{"formula": "amorphous InGaZnO₄", "case": "O atom (bonded to 3 In and 1 Ga; to 2 In and 1 Ga without the defect; 3.44 Å from the defect) at interstitial H (charge -1; as a hydroxyl; nearest metals Zn at 2.4 Å, Zn at 2.6 Å, In at 2.8 Å, In at 2.8 Å and In at 2.9 Å)", "xc": "LAK on r²SCAN geometries", "remark": "such values missed their lab check; a learned potential made the glass; it may ionize in a larger cell; metals trap two of the electrons, and in HSE06 such forms are almost never as stable as charge +1", "¹⁷O QCC (C_Q) [MHz]": 2.21}